cubic Lu₂Ge₂O₇ / r2SCAN / static dielectric constant κ 18.3